Simulation summary

BaPbCl₄ in P4/mmm was studied in HSE06, where its theoretical widest gap near the Fermi level equals 4.274 eV and its theoretical gap between filled and empty levels equals 4.274 eV. Within PET-OMAD-S (machine-learned potential), TiZr₈ in P6/mmm is found to have an energy of formation of 0.02 eV/atom.